Calculated properties

compound, symmetry, case, functional, quadrupole coupling eQVzz/h of ²⁵Mg [MHz], field-gradient asymmetry η, net spin on the atom (in its Voronoi cell) [electrons], net s spin on the atom (in its PAW sphere) [electrons], net p spin on the atom (in its PAW sphere) [electrons]
MgO, Fm-3m, "B on Mg's site, charge 0, spin 1/2, about C3v symmetry, nucleus: Mg with 6 O at 1.96 to 2.13 Å, 4.7 Å from the atom with the most spin, mean of 3 alike", HSE06, -8.98, 0.01, 0.003, 0.001, 0.001